Computed values

Crystal; Case; Theory; Remark; Equilibrium length of the product's new C-F bond [Å]
4H-SiC(000-1):H (1 H per top C); etch step (*Si)3CH + HF(g) → (*Si)3CF + H2(g) (HF replacing H), cell area 0.98 nm²; r²SCAN+rVV10; on the hexagonally stacked one of this polytype's two terraces; 1.46